Simulation summary

W<sub>3</sub>VSe<sub>8</sub> (P-6m2), Sb substituting for Se (site 3 of 4), 1 in 24
functional: PET-OMat-S (machine-learned potential)
remark: doubtful: it includes the strain energy of another functional's geometry
substitution energy E<sub>sub</sub>: 1.74 eV

CdHg<sub>2</sub>Te<sub>3</sub> (Pm), Tl substituting for Hg (site 3 of 4), 1 in 8
functional: PET-MAD-S 1.6+D3(BJ) (machine-learned potential)
substitution energy E<sub>sub</sub>: 0.08 eV